When interstitial Ru in rhombohedral LaAlO3 (R-3c) is calculated with HSE (remark: a lower state may be missing; less sure for a partly filled d or f shell; r2SCAN misplaces the host's 4f levels; the host's gap may be too narrow; this method missed its lab check), the (4+/3+) defect level above the top of the valence band is 0.74 eV, the (4+/3+) defect level below the bottom of the conduction band is 4.73 eV, the (3+/2+) defect level above the top of the valence band is 1.19 eV, the (3+/2+) defect level below the bottom of the conduction band is 4.29 eV, the (2+/+) defect level above the top of the valence band is 1.94 eV and the (2+/+) defect level below the bottom of the conduction band is 3.54 eV.

When As incorporated on the Ge sublattice (As_Ge) in rutile germania (P42/mnm, #136) (net spin 1 μB at charge 0 and 0 μB at charge -1) is calculated with r²SCAN (remark: one charge is never the lowest (negative U); one charge would lose its carrier to a band; this method missed its lab check), the (0/-) defect level above the top of the valence band is 2.56 eV and the (0/-) defect level below the bottom of the conduction band is -0.06 eV.

We ran DD-RSH-CAM on interstitial Ag (Ag_i) in ordered ZnSe0.25S0.75 (P-43m, #215) (an ordered alloy) (remark: a lower state may be missing; less sure for a partly filled d or f shell; this method missed its lab check) and found that its (+/-) defect level above the top of the valence band is 3.52 eV and its (+/-) defect level below the bottom of the conduction band is 0.19 eV.

We ran r2SCAN+rVV10 with HSE06 band edges on Nb incorporated on the Cd sublattice (Nb_Cd) in wurtzite cadmium selenide (P63mc, #186) (remark: spin-orbit coupling matters here, and is left out; less sure for a partly filled d or f shell) and found that its (2+/+) defect level above the top of the valence band is 0.67 eV and its (2+/+) defect level below the bottom of the conduction band is 0.92 eV.

When Ru-for-Te substitution in a freestanding 2H-phase MoTe2 monolayer is calculated with HSE (remark: such values missed their lab check), the (+/0) defect level above the top of the valence band is 0.18 eV, the (+/0) defect level below the bottom of the conduction band is 1.39 eV, the (+1/0) charge transition level relative to the vacuum level is -5.03 eV, the (0/-) defect level above the top of the valence band is 0.94 eV, the (0/-) defect level below the bottom of the conduction band is 0.63 eV and the (0/-1) charge transition level relative to the vacuum level is -4.28 eV.

We ran DD-r2SCAN on the Si–Ga complex (Si_Al–Ga_Al) in AlN (aluminum nitride) (in its lowest form at each charge) (remark: its two charges lie on unlike sites or axes; not checked against measurements) and found that its (+/-) defect level above the top of the valence band is 6.08 eV, its pressure derivative of the (+1/-1) level position above the valence-band maximum is 24 meV/GPa and its pressure dependence of the (+1/-1) level depth below EC, d(EC − ET)/dP is 20 meV/GPa.

We ran G₀W₀@r2SCAN + r2SCAN+rVV10 relaxation energies on Bi incorporated on the S sublattice (Bi_S) in CdI2-type hafnium disulfide (remark: not converged with the cell's size; spin-orbit coupling matters here, and is left out; a charge may not be stable; an unsure finite-size correction; not checked against measurements) and found that its (5+/4+) defect level above the top of the valence band is 0.39 eV.

We ran HSE on the H–vacancy complex (H_i–V_In) in InGaZnO4 (IGZO) (P2/m, #10) (with its cations ordered, on the In site with 6 O neighbours at a mean 2.19 Å, net spin 2 μB at charge +2 and 1 μB at charge +1) (remark: the same atoms are lower as another defect) and found that its (2+/+) defect level above the top of the valence band is 0.77 eV and its (2+/+) defect level below the bottom of the conduction band is 2.25 eV.

When an intralayer H interstitial in free-standing monolayer GaS is calculated with r2SCAN+rVV10 with spin–orbit coupling (remark: one charge is never the lowest in HSE06 (negative U); such values missed their lab check), the (+/0) defect level above the top of the valence band is 1.73 eV, the (+/0) defect level below the bottom of the conduction band is 1.07 eV, the (+1/0) charge transition level relative to the vacuum level is -4.76 eV, the (0/-) defect level above the top of the valence band is 1.41 eV, the (0/-) defect level below the bottom of the conduction band is 1.39 eV and the (0/-1) charge transition level relative to the vacuum level is -5.08 eV.

When interstitial Pt (Pt_i) in cubic dysprosia is calculated with DD-RSH-CAM (remark: a lower state may be missing; spin-orbit coupling matters here, and is left out; less sure for a partly filled d or f shell; a charge may not be stable; the host's gap may be too wide; this method missed its lab check), the (4+/3+) defect level above the top of the valence band is 2.26 eV, the (4+/3+) defect level below the bottom of the conduction band is 4.47 eV, the (3+/2+) defect level above the top of the valence band is 2.30 eV, the (3+/2+) defect level below the bottom of the conduction band is 4.43 eV, the (2-/3-) defect level above the top of the valence band is 6.50 eV and the (2-/3-) defect level below the bottom of the conduction band is 0.22 eV.

We ran r²SCAN on the Ti–Li complex (Ti_Mg–Li_Mg) in MgO (magnesium oxide) (in its lowest form at each charge) (remark: not checked against measurements) and found that its (+/0) defect level above the top of the valence band is 3.05 eV, its pressure derivative of the (+1/0) level position above the valence-band maximum is 3 meV/GPa and its pressure dependence of the (+1/0) level depth below EC, d(EC − ET)/dP is 58 meV/GPa.

We ran r²SCAN on Mn incorporated on the Zr sublattice (Mn_Zr) in m-zirconium dioxide (net spin 4 μB at charge +1 and 3 μB at charge 0) (remark: the spin is unsure; the host itself traps this carrier about as well; this method missed its lab check) and found that its (+/0) defect level above the top of the valence band is 0.02 eV and its (+/0) defect level below the bottom of the conduction band is 4.14 eV.

We ran r2SCAN with HSE06 band edges on interstitial Ar in alpha-Ga2O3 (R-3c) (remark: the carriers may be the host's own; a lower state may be missing; the host's gap may be too narrow; the carriers probably lie mostly on the host's atoms) and found that its (2+/0) defect level above the top of the valence band is 2.38 eV and its (2+/0) defect level below the bottom of the conduction band is 2.26 eV.

When Ag incorporated on the Ti sublattice (Ag_Ti) in rhombohedral BTO (R3m, #160) is calculated with HSE (remark: less sure for a partly filled d or f shell; the host's gap is unsure), the (+/-) defect level above the top of the valence band is 0.77 eV, the (+/-) defect level below the bottom of the conduction band is 3.39 eV, the (-/2-) defect level above the top of the valence band is 1.25 eV, the (-/2-) defect level below the bottom of the conduction band is 2.91 eV, the (2-/3-) defect level above the top of the valence band is 1.97 eV and the (2-/3-) defect level below the bottom of the conduction band is 2.18 eV.

When Au incorporated on the Ga sublattice (Au_Ga) in ordered Ga0.125Al0.875N (Cm, #8) (an ordered alloy) is calculated with HSE (remark: spin-orbit coupling matters here, and is left out; less sure for a partly filled d or f shell; the host's gap may be too narrow), the (+/0) defect level above the top of the valence band is 1.16 eV, the (+/0) defect level below the bottom of the conduction band is 4.07 eV, the (0/-) defect level above the top of the valence band is 2.00 eV, the (0/-) defect level below the bottom of the conduction band is 3.23 eV, the (-/2-) defect level above the top of the valence band is 2.62 eV and the (-/2-) defect level below the bottom of the conduction band is 2.61 eV.

When Gd on Si's site in HfSiO4 (I41/amd) is calculated with HSE (remark: the host's gap may be too narrow; not checked against measurements; 4f levels left out), the (2+/+) defect level above the top of the valence band is 1.29 eV and the (2+/+) defect level below the bottom of the conduction band is 5.96 eV.